Computed values

According to binary-encounter-Bethe (BEB) theory on G0W0 levels//ωB97X-D3(BJ), gaseous SiF2(NEtMe) (name: (ethylmethylamido)difluorosilicon) (remark: not checked against measurements) has an electron-impact ionization rate coefficient (Maxwellian electrons, kT = 2 eV) of 3.2e-16 m³/s, an electron-impact ionization rate coefficient (Maxwellian electrons, kT = 3 eV) of 2.5e-15 m³/s, an electron-impact ionization rate coefficient (Maxwellian electrons, kT = 5 eV) of 1.7e-14 m³/s and an electron-impact ionization rate coefficient (Maxwellian electrons, kT = 10 eV) of 9.5e-14 m³/s.
At the binary-encounter-Bethe (BEB) theory on Hartree-Fock orbitals with an ωB97M-V threshold level, gaseous AlMe2(NH2) (name: amidodimethylaluminium) (remark: not checked against measurements) shows an electron-impact ionization rate coefficient (Maxwellian electrons, kT = 2 eV) of 2.8e-16 m³/s and an electron-impact ionization rate coefficient (Maxwellian electrons, kT = 3 eV) of 2.3e-15 m³/s.
At the binary-encounter-Bethe (BEB) theory on G0W0 levels//ωB97X-D3(BJ) level, gaseous P(O)H2 (name: dihydridooxophosphorus) (remark: not checked against measurements) shows an electron-impact ionization rate coefficient (Maxwellian electrons, kT = 2 eV) of 1.1e-16 m³/s, an electron-impact ionization rate coefficient (Maxwellian electrons, kT = 3 eV) of 9.7e-16 m³/s, an electron-impact ionization rate coefficient (Maxwellian electrons, kT = 5 eV) of 6.8e-15 m³/s and an electron-impact ionization rate coefficient (Maxwellian electrons, kT = 10 eV) of 3.7e-14 m³/s.
According to binary-encounter-Bethe (BEB) theory on G0W0 levels//ωB97X-D3(BJ), gaseous La(NH2)3 (name: triamidolanthanum) (remark: not checked against measurements) has an electron-impact ionization rate coefficient (Maxwellian electrons, kT = 2 eV) of 9.7e-16 m³/s, an electron-impact ionization rate coefficient (Maxwellian electrons, kT = 3 eV) of 6e-15 m³/s, an electron-impact ionization rate coefficient (Maxwellian electrons, kT = 5 eV) of 3e-14 m³/s and an electron-impact ionization rate coefficient (Maxwellian electrons, kT = 10 eV) of 1.3e-13 m³/s.